| formula | space group | theory | result |
|---|---|---|---|
| Ag3RhF7 | Cm | r2SCAN | volume 13.9 Å3/atom |
| PdTi2S4 | Fd-3m | r2SCAN | shear elastic modulus 29.8 GPa; elastic modulus 81.9 GPa; Poisson's ratio 0.37; theoretical density 4.25 g/cm3; K 107 GPa; universal anisotropy 0.45 |
| NdRh2P2 | P4/nmm | r2SCAN | shear elastic modulus 73.5 GPa; elastic modulus 193 GPa; Poisson's ratio 0.31; theoretical density 8.30 g/cm3; K 169 GPa; universal anisotropy 0.09 |
| τ-Ti$_{2}$Co$_{21}$B$_{6}$ | - | r2SCAN+SOC | spin-only saturation magnetization μ₀M_s 1.07 T |
| Ca3Ga2Al9 | Immm | r2SCAN | Ca-3d N(E$_{F}$) per eV per Ca atom 0.29; Ga-4s N(E$_{F}$) per eV per Ga atom 0.10; Ga-4p N(E$_{F}$) per eV per Ga atom 0.17; Al-3p N(E$_{F}$) per eV per Al atom 0.24 |
| V$_{3}$Sn | No. 223 | r2SCAN | solar energy absorption of an opaque layer 44 %; VLT (10 nm film) 17 %; average imaginary part of the interband relative permittivity (800–2500 nm) 39 |
| Ag$_{2}$Zn$_{3}$Ga$_{8}$ | No. 65 | r2SCAN | average volume of silver atoms by Bader partitioning 20.7 Å³; average volume of zinc atoms by Bader partitioning 15.0 Å³; average volume of gallium atoms by Bader partitioning 18.5 Å³ |
| TlPtF$_{6}$ | No. 148 | r2SCAN shifted to the HSE06 gap | ordinary-ray index of refraction at a wavelength of 589 nm 1.91; refractive index for 589 nm light polarised parallel to the c-axis 2.00 |
| La$_{3}$FeAu | No. 12 | r2SCAN | Au 5d orbital occupancy per atom 9.5; mean energy of the filled gold 5d states measured from the Fermi level -4.94 eV |
| LaY$_{2}$Al$_{2}$ | No. 127 | r2SCAN | smallest aluminum–aluminum separation d$_{min}$ 2.74 Å; Y–Al nearest-neighbor distance 3.13 Å; La–Al nearest-neighbor distance 3.46 Å |
| Zr4ON | C2/c | r2SCAN | unscreened Drude ħω_p 3.28 eV; minimum Drude plasma frequency over polarization directions 2.44 eV; lowest plasmon energy 15.43 eV; −ε′/ε″ (633 nm) 0.02; solar energy absorption of an opaque layer 42 %; VLT (10 nm film) 25 % |
| W$_{2}$CrIr$_{9}$ | No. 123 | r2SCAN | shear elastic modulus 226 GPa; elastic modulus 555 GPa; Poisson's ratio 0.23; theoretical density 20.8 g/cm3; K 342 GPa; universal anisotropy 0.20 |
| LaPSe | No. 62 | r2SCAN+rVV10 | La 5d orbital occupancy per atom 1.9; La 4f orbital occupancy per atom 0.2; VBM-referenced center of mass of the occupied La 4f partial DOS -1.65 eV; P 3p orbital occupancy per atom 3.5; Se 4p orbital occupancy per atom 4.6; VBM-referenced center of mass of the occupied Se 4p partial DOS -2.32 eV |
| K3(O2)2Cl | Immm | HSE06 | calculated energy band gap 2.13 eV |
| ScNi$_{2}$Cu | No. 123 | r2SCAN | average Sc Bader charge 1.52 e; average Ni Bader charge -0.56 e; average Cu Bader charge -0.39 e |
| Gd$_{2}$Ti$_{2}$O$_{5}$Te$_{2}$ | No. 139 | r2SCAN | Curie–Weiss θ -16 K |